{"compound": "Ta2C", "space_group": "P-3m1, No. 164", "system": "Y diffusing by the vacancy mechanism, Ta-site substitutional–vacancy pair, vacancy also on the Ta site", "method": "DFT (r2SCAN)", "local magnetic moment on Y in the most stable configuration [μ_B]": 0.11, "relaxation volume Ω_rel of the lowest-energy state [Å³]": 4.1, "d_min(Y-C) in the lowest-energy configuration [Å]": 2.38, "d_min(Y-Ta) in the lowest-energy configuration [Å]": 2.99}